amorphous SiO2 with 4.1 OH per nm², reaction O-[C8H11O2Si]* + Ru(EtCp)2 → O-Ru(EtCp)* + [C8H11O2Si]EtCp (Ru(EtCp)2 = bis(ethylcyclopentadienyl)ruthenium) at a full inhibitor layer of trimethoxy(phenyl)silane (bound by SiPh(OMe)3 + H* → SiC8H11O2* + CH4O; 2.1 per nm²), less one molecule per cell,, 1.45 nm² cell by r2SCAN+rVV10 (remark: not checked against measurements; a higher saddle may lie on the way; from a constrained structure, not a true saddle; one patch of a glass that a learned potential made; the reference layer relaxed to a lower form; the slab has a lower form) -> energy of the transition state with respect to the separated reactants 3.74 eV, barrier height measured from the adsorbed state 4.69 eV
clean tungsten (110) surface, reaction Mo(MeCp)(CO)2(NO) → O* + C8H7MoNO2* (Mo(MeCp)(CO)2(NO) = dicarbonyl(methylcyclopentadienyl)(nitrosyl)molybdenum) at a full inhibitor layer of butanethiol (bound by BuSH → C4H9* + S* + ½ H2; 2.7 per nm²), 1.48 nm² cell by r2SCAN+rVV10 (remark: not checked against measurements; its electronic state is in doubt; the inhibitors move aside, over an unknown barrier; the top may be a constrained point on the way into the layer) -> energy of the transition state with respect to the separated reactants 0.22 eV
Al2O3 with an amorphous structure, reaction Al-O + H2O → Al-OH + H-O of one molecule with one Al-O bond, mean over 3 typical bonds by r2SCAN on r2SCAN+rVV10 geometries (remark: barely checked against measurements; a learned potential made the glass; probably about 0.2 eV too low, to judge by coupled cluster on molecules; the search is unsure in glasses with a metal; many such bonds gave no path; at some sites the attacked bond doesn't fully break; at some sites it includes a lasting rearrangement of the glass; at some sites a higher saddle may lie on the way) -> transition-state energy relative to the gas-phase molecule and pristine glass 2.17 eV
amorphous Si3N4 with 4.3 NH2 and 4.3 NH per nm², reaction [CHO2]* + Ru(EtCp)2 → EtCp* + [CHO2]Ru(EtCp) (Ru(EtCp)2 = bis(ethylcyclopentadienyl)ruthenium) at a full inhibitor layer of HCOOH (bound by HCOOH + NH2* → CHO2* + NH3; 4.3 per nm²), less one molecule per cell,, 1.16 nm² cell by HSE06-D3(BJ)//r2SCAN+rVV10 (remark: not checked against measurements; a higher saddle may lie on the way; from a constrained structure, not a true saddle; its edge-sharing tetrahedra may be unusually reactive; one patch of a glass that a learned potential made; the slab has a lower form) -> energy of the transition state with respect to the separated reactants 3.34 eV
bare Ru(0001), reaction Ru(EtCp)2 → C14H17Ru* + H* (by C-H scission; Ru(EtCp)2 = bis(ethylcyclopentadienyl)ruthenium) at a full inhibitor layer of hexafluoroacetylacetone (enol) (bound by Hhfac → C5HO2F6* + ½ H2; 2.5 per nm²), less one molecule per cell,, 1.57 nm² cell by r2SCAN+rVV10 (remark: not checked against measurements) -> energy of the transition state with respect to the separated reactants -1.36 eV, barrier height measured from the adsorbed state 0.01 eV, shift of the transition-state energy by the inhibitor, inhibited less uninhibited surface, each at its best site 0.93 eV, energy of the adsorbed products relative to the separated reactants -1.81 eV